1. Cu$_{2}$O$_{4}$Y (I4$_{1}$/a, #88): DFT (PBE) net magnetization 0.00 Bohr magnetons per atom
2. GeNa$_{4}$O$_{4}$ (Cmcm, #63): a learned potential, on a structure that the potential relaxed and DFT didn't MLIP-relaxed volume (no DFT relaxation) 13.40 A^3/atom, E$_{f}$ (MLIP energy and geometry, not DFT-relaxed) -1.919 eV per atom, MLIP energy above competing phases (MLIP-relaxed structure, no DFT relaxation) 60 meV per atom
3. Mg2Mn3ReO8 (C2/m): DFT (r2SCAN) largest local moment 4.10 μ_B, volume magnetization μ$_{0M}$ 0.44 T, FM stabilisation energy against the most favourable competing order -55 meV per magnetic atom
4. RbSrBrCl2 (P4/mbm): AFQMC on cohesion (against r²SCAN+rVV10) auxiliary-field quantum Monte Carlo correction to the cohesive energy -0.06 eV per atom